[r2SCAN+rVV10//rev-vdW-DF2] SiH3CH3 adsorbed on Si-terminated TaSi2(10-12) precovered with 3.9 N(CH3)2 per nm², 1.53 nm² cell (remark: a rough estimate, and no saddle): penetration barrier through the adlayer, relative to the gas-phase molecule = 0.15 eV
[r2SCAN+rVV10//rev-vdW-DF2] SiH2Cl2 adsorbed on a silicon-terminated Mo3Si(110) slab precovered with 8.9 chlorine atoms per nm², A = 1.35 nm² (remark: a rough estimate, and no saddle; the path's top lies elsewhere): penetration barrier through the adlayer, relative to the gas-phase molecule = 1.69 eV